* Pb4ZrTi3O12 (#107): r²SCAN, at 0 K, by one route spontaneous polarisation 100.3 μC/cm²